DFT results

Formula & Space group & Case & Functional & Remark & Result & experimental value \\
\hline
MgGa2 & R-3m & - & TM & - & E_f 0.05 eV/atom & MgGa2 (phase not stated): formation enthalpy -34.2 kJ/mol (referred to solid Mg and solid Ga) \\
Au2Cs2KP2Rb & No. 6 & external pressure of 4 GPa & hybrid DFT (HSE06) & - & volume 28.6 A^3/atom & - \\
CrV5 & No. 65 & - & DFT-PBEsol & - & volume 12.6 A^3/atom & - \\
Li4NCl & R-3m & +1% biaxial strain in the (0001) plane & DFT-PBEsol & - & out-of-plane strain normal to (0001) -0.419 % & - \\
Br6In2KLa & No. 146 & - & DFT (r2SCAN) & without LO-TO splitting & highest phonon wavenumber at q = 0 (without LO–TO splitting) 154 cm^-1 & - \\
Al3B3As4Sb2 & P3m1 & -0.75% biaxial strain in the (0001) plane & DFT-PBEsol & - & energy relative to the unstrained structure 1.107 meV atom⁻¹; mean in-plane stress σ∥ (positive = tensile) -1.245 GPa & - \\
Al2Ru3W & No. 123 & (100)-plane biaxial strain: +2% & DFT (r2SCAN) & - & volume 14.1 A^3/atom & - \\
Ag2GeSeTe3Zn & No. 8 & - & r2SCAN+SOC & - & volume 29.1 A^3/atom & - \\
AlLaNi & No. 189 & - & SevenNet-0 (machine-learned potential) & - & E_f -0.53 eV/atom & - \\
AuPd4 & No. 71 & (010)-plane biaxial strain: +1.5% & DFT (r2SCAN) & without LO-TO splitting & highest phonon wavenumber at q = 0 (without LO–TO splitting) 199 cm^-1 & - \\
BaCuGe3 & I4mm & - & DFT (LDA) & - & electronic DOS in a window of about ±0.2 eV centered on the Fermi energy 0.232 states/eV per atom & - \\
CNTaZr & No. 186 & - & MACE-MPA-0 (machine-learned potential) & - & B0 277 GPa & - \\
GdO4V & No. 125 & - & MACE-MPA-0+D3(BJ) (machine-learned potential) & - & frequency of the lowest Γ-point optical mode (negative values denote imaginary frequencies) 94.70 cm^-1 & - \\
rock-salt CsF & - & uniaxial strain ε = -0.8% along [001] & DFT-PBEsol & - & electron effective mass 0.40 m_0 & - \\
L10 AuCu & P4/mmm & -2.4% uniaxial strain along [001] & revTPSS & - & calculated Eg 0.00 eV & - \\
Al2SnSe & I-42d & +1% biaxial strain in the (110) plane & M08-SO & - & calculated Eg 3.22 eV & - \\
Mn4Pt3Ni & P4/mmm & - & PBEsol+DMFT & - & highest long-lived on-site d-electron moment in the paramagnetic (PM) phase 3.992 μB; maximum short-time (τ = 0) d-shell moment 4.088 μB & - \\
Fe3GaIn2Ir3Ti3 & No. 44 & - & DFT-PBEsol & - & B0 219 GPa & - \\
GeLi2S4Zn & No. 121 & - & DFT-PBEsol & - & Voigt–Reuss–Hill shear modulus 20.52 GPa; polycrystalline Young's modulus (Hill) 53.95 GPa; elastic modulus C11 70.41 GPa; elastic modulus C12 49.68 GPa; elastic modulus C13 34.03 GPa & - \\
STe4Zn5 & No. 82 & - & DFT-PBEsol & - & electron effective mass 0.10 m_0 & - \\
AlS4TlZn & No. 82 & - & hybrid DFT (HSE06) & - & calculated Eg 2.39 eV & - \\
NNbO2Sr & No. 108 & uniaxial strain ε = +1% along [110] & SevenNet-l3i5+D3(BJ) (machine-learned potential) & - & volume 13.5 A^3/atom & - \\
Pt3S6Se2 & No. 1 & - & LAK & doubtful: it includes the strain energy of another functional's geometry & mixing energy relative to Pt3Se8 and Pt3S8 in the R-3 structure 17.01 meV atom⁻¹ & - \\
Bi4CdSb4Se & No. 160 & - & DFT (r2SCAN) & - & volume 41.4 A^3/atom & - \\